Calculated properties

PtPdSb2 [P-3m1]; r²SCAN; absorptive part of the interband relative permittivity at 3 eV 8.6; absorptive part of the interband relative permittivity at 5 eV 8.3
LaAg3Au [I4mm]; r²SCAN; absorptive part of the interband relative permittivity at 0.5 eV 96; absorptive part of the interband relative permittivity at 0.75 eV 67; absorptive part of the interband relative permittivity at 1 eV 38; absorptive part of the interband relative permittivity at 1.25 eV 20; absorptive part of the interband relative permittivity at 1.5 eV 12; absorptive part of the interband relative permittivity at 2 eV 11
Y3AgN [Imma]; r²SCAN; absorptive part of the interband relative permittivity at 3 eV 9.6; absorptive part of the interband relative permittivity at 5 eV 5.5
UB2C [R-3m]; r²SCAN; absorptive part of the interband relative permittivity at 3 eV 12; absorptive part of the interband relative permittivity at 5 eV 8.6